C8H6Se2 (P21/c); r2SCAN+D3(BJ) (remark: doubtful: two programs disagree under rVV10); average electron effective mass: 2.25 m_e
WTeO6 (Cmmm); r2SCAN; average electron effective mass: 0.38 m_e
HP1-SiS2 (P21/c), +2.4% shear strain between [010] and [100]; rev-vdW-DF2; average electron effective mass: 0.56 m_e
mercuric tungstate (Cmcm); mBJ; average electron effective mass: 0.84 m_e
UBi2O6 (P-3m1); mTASK; average electron effective mass: 3.26 m_e
GaAlIn6P8 (Amm2); PBEsol; average electron effective mass: 0.08 m_e
Tl2O (R-3m), +1.5% uniaxial strain along [11-20]; r2SCAN+D3(BJ) (remark: doubtful); average electron effective mass: 0.18 m_e
BiZnBaNa (F-43m); LAK; average electron effective mass: 0.19 m_e
CAl4Br6O (R3m); mBEEF; average electron effective mass: 1.17 m_e
Ga2STe2 (C2/m); LDA; average electron effective mass: 0.28 m_e
SnTi2Hf2S10 (C2/m), (100) biaxial strain, ε = +2.4%; r2SCAN+D3(BJ); average electron effective mass: 0.80 m_e
BiSc2LiO6 (R3); AM05 (remark: doubtful); average electron effective mass: 1.41 m_e